Formula & Symmetry & Case & Theory & Surface energy per unit area [J m⁻²] \\
\hline
KHgSbS3 & C2/c & (001) surface, ending in K over Sb & r2SCAN+rVV10 & 0.19 \\
Ag₅Sr & P6/mmm & (10-11) slab, terminated by a half-occupied layer of Ag, with Ag and SrAg₂ beneath & DFT (r2SCAN) & 0.89 \\
DyB2C2 & P4/mbm & (100) surface, ending in half a plane of Dy over B & DFT (r2SCAN) & 2.35 \\
Al₂Ge₂Sr₃ & Immm & (013) slab, Sr-terminated, with Al beneath & DFT (r2SCAN) & 0.86 \\
Mo₂N & Pbcn & (100) slab, terminated by a half-occupied layer of N, with 2 Mo beneath & DFT (r2SCAN) & 2.31 \\
MgNiO2 & P4/mmm & (110) surface, ending in MgNiO2 over MgNiO2 & r2SCAN+U & 1.12 \\
AuCsF₆ & R-3 & (10-10) slab, F-terminated, with a half-occupied layer of F and F beneath & DFT (r2SCAN) & 0.11 \\
Ba₃Lu₂O₆ & I4/mmm & (103) slab, Ba-terminated, with 2 O beneath & DFT (r2SCAN) & 0.94 \\
zircon-type AsEuO₄ & - & (100) slab, O-terminated, with EuAsO₂ beneath & DFT (r2SCAN) & 0.60 \\
Ga₄Pr₉ & I4/m & (100) slab, terminated by a half-occupied layer of Pr, with Pr and PrGa beneath & DFT (r2SCAN) & 0.94 \\
NiO₃PScSr₂ & P4/nmm & (100) slab, NiO3PScSr2-terminated, with NiO3PScSr2 beneath & DFT (r2SCAN) & 0.91 \\
AgNiO₈S₂ & P-1 & (10-2) slab, O-terminated, with O beneath & DFT (r2SCAN) & 0.41 \\
C₃Cr₂Y₂ & C2/m & (001) slab, Y-terminated, with C beneath & DFT (r2SCAN) & 1.51 \\
AsTa₂ & Pnnm & (100) slab, terminated by a half-occupied layer of As, with TaAs beneath & DFT (r2SCAN) & 1.54 \\
MnP-type RhSb & - & (001) slab, Sb-terminated, with Rh beneath & DFT (r2SCAN) & 1.02 \\
Dy₂Mo₃Si₄ & P2₁/c & (001) slab, terminated by a half-occupied layer of Mo, with Dy beneath & DFT (r2SCAN) & 2.20 \\
N₆Zn & C2 & (100) slab, N-terminated, with N, N and Zn beneath & DFT (r2SCAN) & 0.37 \\
AgTi3S6 & P-31c & (0001) surface, ending in half a plane of Ag over 3 S & DFT (r2SCAN) & 0.33 \\
GeIn₄S₄ & Pa-3 & (111) slab, terminated by a half-occupied layer of S, with 3 S beneath & DFT (r2SCAN) & 0.55 \\
Hg2CdZnS4 & I-42m & (102) surface, ending in S over Hg2CdZnS2 & DFT (r2SCAN) & 0.36 \\
NbRu & P4/mmm & (001) slab, terminated by a half-occupied layer of Ru, with Nb beneath & DFT (r2SCAN) & 2.42 \\
ordered W₀.₅Mo₀.₅O₂ & P-1 & (001) slab, O-terminated, with O and Mo beneath & DFT (r2SCAN) & 1.87 \\
BiS₃Sb & Pnma & (101) slab, S-terminated, with S beneath & r2SCAN+rVV10 & 0.37 \\
Ba₂CuH₆O₆ & P2₁/c & (10-1) slab, H-terminated, with O beneath & DFT (r2SCAN) & 0.39 \\
GaMnNi₂ & Fm-3m & (111) slab, terminated by a half-occupied layer of Mn, with Ni beneath & DFT (r2SCAN) & 2.06 \\
BF₄Rb & Pnma & (100) slab, Rb-terminated, with F beneath & DFT (r2SCAN) & 0.25 \\
Ni2CoSe4 & C2/m & (20-1) surface, ending in Se over Ni & DFT (r2SCAN) & 0.31 \\
TaV₂ Laves phase & Fd-3m & (311) slab, terminated by a half-occupied layer of V, with Ta beneath & DFT (r2SCAN) & 2.85 \\
CaMn2P2 & P-3m1 & (10-11) surface, ending in Mn over P & DFT (r2SCAN) & 0.76 \\
Au₂Br₁₁Cs₃ & P2₁/c & (010) slab, Br-terminated, with Cs beneath & r2SCAN+rVV10 & 0.30 \\
Cu₇Ge & Fm-3m & (110) slab, terminated by a half-occupied layer of Cu, with Cu₃Ge beneath & DFT (r2SCAN) & 1.56 \\
C15 Ni₂Sc & - & (100) slab, terminated by a half-occupied layer of Ni, with Sc beneath & DFT (r2SCAN) & 2.12 \\